First-principles data

| Formula | Case | Theory | Remark | ΔE of reaction with adsorbates at infinite separation [eV] |
|---|---|---|---|---|
| decomposition of surface-bound RuO2 to surface-bound RuO and O on Ru(0001) with 5.9 coadsorbed I atoms per nm² | 1.02 nm² cell | rev-vdW-DF2 | this method puts whole depositions too far uphill | -0.54 |